Computed values

Q: What does HSEsol give for a neutral H interstitial defect in TiV<sub>5</sub>Sb<sub>2</sub> (P-4m2) (32 atoms per supercell)?
A: The density of states within about 0.4 eV of the Fermi level is 0.547 states/eV per atom.

Q: What does DFT-HSE06 give for a neutral Zn vacancy (site 3 of 3) in Ba<sub>2</sub>Pt<sub>3</sub>PdZn<sub>4</sub> (P-4m2) (30 atoms per supercell)?
A: The density of states within about 0.4 eV of the Fermi level is 0.245 states/eV per atom.

Task: estimate the HSE12 result for PdGa<sub>4</sub>Al (I4/mcm) (remark: doubtful).
Answer: density of states within about 0.4 eV of the Fermi level 0.196 states/eV per atom

Q: What does DFT-r2SCAN give for Na<sub>3</sub>Li<sub>3</sub>Zn<sub>2</sub>NiO<sub>6</sub> (P31m)?
A: The density of states within about 0.4 eV of the Fermi level is 0.185 states/eV per atom, the spin polarisation near the Fermi level is -99.99 %, the largest spin moment on one atom is 1.555 μB and the energy of mixing from NaLiZnO2 and NaLiNiO2 in the P3m1 structure is 27.12 meV/atom.

Q: What does DFT-PBEsol give for Br on the Se site (next to 3 Ca and 3 La) in Ca<sub>2</sub>LaSe<sub>3</sub> (P-3m1) (1 of 12 replaced)?
A: The density of states within about 0.4 eV of the Fermi level is 0.314 states/eV per atom.

Q: What does DFT-HSE06 give for a neutral Rh vacancy in RhCo<sub>2</sub>Al<sub>3</sub> (P4/mmm) (24 atoms per supercell)?
A: The density of states within about 0.4 eV of the Fermi level is 0.265 states/eV per atom, the spin polarisation near the Fermi level is 6.76 %, the net spin moment of the cell is 5.248 μB and the largest spin moment on one atom is 1.161 μB.

Task: estimate the v2-sregTM result for a neutral Pt vacancy (site 1 of 4) in V2Pt9Au (P4/mmm) (24-atom cell).
Answer: density of states within about 0.4 eV of the Fermi level 0.907 states/eV per atom, spin polarisation near the Fermi level 27.37 % and largest spin moment on one atom 0.657 μB

Task: estimate the r2SCAN+SOC result for BaPt2Zn2 (I4/mmm).
Answer: density of states within about 0.4 eV of the Fermi level 0.369 states/eV per atom

Q: What does DFT-r2SCAN give for P on the N site in ScZrN (P3m1) (1 of 9 replaced)?
A: The density of states within about 0.4 eV of the Fermi level is 0.690 states/eV per atom.

Task: estimate the DFT-HSE06 result for Mo substituting for Pd in MoSi2-type Ti2Pd (I4/mmm) (1 in 9).
Answer: density of states within about 0.4 eV of the Fermi level 0.515 states/eV per atom

Q: What does DFT-PBEsol give for Lu5Ge3O (P63/mcm)?
A: The density of states within about 0.4 eV of the Fermi level is 0.339 states/eV per atom.

Task: estimate the DFT (LDA) result for ScPt<sub>2</sub>Zn<sub>3</sub> (P6/mmm).
Answer: density of states within about 0.4 eV of the Fermi level 0.492 states/eV per atom

Q: What does rev-vdW-DF2 give for a neutral S vacancy in MoTaS2Se2 (P-6m2) (24-atom cell)?
A: The density of states within about 0.4 eV of the Fermi level is 0.246 states/eV per atom.

Q: What does optPBE-vdW give for neutral Zn on the Rh site in La<sub>2</sub>Rh<sub>3</sub>Zn (R-3m) (24 atoms per supercell)?
A: The density of states within about 0.4 eV of the Fermi level is 0.502 states/eV per atom.

Task: estimate the SOGGA result for neutral Mg on the Sn site in Mg<sub>2</sub>Au<sub>4</sub>Sn (C2/m) (42 atoms per supercell).
Answer: density of states within about 0.4 eV of the Fermi level 0.308 states/eV per atom

Task: estimate the DFT-HSE06 result for a neutral Sr interstitial in Ba3SrPt3 (R-3) (28-atom cell).
Answer: density of states within about 0.4 eV of the Fermi level 0.412 states/eV per atom